## AlN(10-10), with one NH2 on each top Al and one H on each top N, Cl atom (bonded to Ti; one of 4 alike) of intact adsorbed TiCl4, coverage 1.08 per nm²
HSE06 ΔSCF on r2SCAN+rVV10 geometries results
remark: its lab check passed, but had no case like this
Cl 2p3/2 binding energy (referenced to the vacuum level of the adsorbate-free surface, calibrated to one measured line): 202.40 eV

## H–Si(110) (one Si–H bond per top-layer atom), Cl atom (bonded to Si of the surface; one of 2 alike) of reacted Cl2 (split into 2 × Cl (on Si)), coverage = 0.80/nm2
PBEsol ΔSCF on r2SCAN+rVV10 geometries results
remark: other products may be lower
Cl 2p3/2 binding energy (referenced to the vacuum level of the adsorbate-free surface, calibrated to one measured line): 203.92 eV

## bare Pt(111), Cl atom (in Cl2Si; bonded to Si; one of 2 alike) of reacted Si2Cl6 (split into Cl3Si (on Pt), Cl2Si (on Pt) and Cl (on Pt)), coverage 0.94 per nm²
r2SCAN ΔSCF on r2SCAN+rVV10 geometries results
remark: its lab check passed, but had no case like this; other products may be lower
binding energy of the Cl 2p3/2 photoemission line (zero at the Fermi level, calibrated using one measured line): 198.68 eV

## HfO₂(1̄11) (monoclinic, hydroxylated, 2.3 terminal OH nm⁻² + 2.3 bridging OH nm⁻²), Cl atom (in CH3Cl2Si; bonded to Si, and to Hf of the surface) of reacted SiMeCl3 (split into CH3Cl2Si (on Hf and O) and Cl (on Hf)), coverage = 0.76/nm2
PBEsol ΔSCF on r2SCAN+rVV10 geometries results
remark: its lab check passed, but had no case like this; other products may be lower
Cl 2p3/2 binding energy (referenced to the vacuum level of the adsorbate-free surface, calibrated to one measured line): 205.08 eV

## bare Ge(100), with buckled dimers (p(2×2)), Cl atom (bonded to Al, and to Ge of the surface) of intact adsorbed AlCl3, coverage 0.78 per nm²
HSE06 ΔSCF on r2SCAN+rVV10 geometries results
remark: its lab check passed, but had no case like this
Cl 2p3/2 binding energy (referenced to the vacuum level of the adsorbate-free surface, calibrated to one measured line): 203.95 eV

## bare m-ZrO₂(1̄11) surface, Cl atom (bonded to Al, and to Zr of the surface) of intact adsorbed AlMe2Cl, coverage = 0.75/nm2
PBEsol ΔSCF on r2SCAN+rVV10 geometries results
remark: its lab check passed, but had no case like this
Cl 2p3/2 binding energy (referenced to the vacuum level of the adsorbate-free surface, calibrated to one measured line): 204.09 eV